## orthorhombic YScCu2Si2 [Imm2]
BEEF-vdW results
calculated band gap: 0.00 eV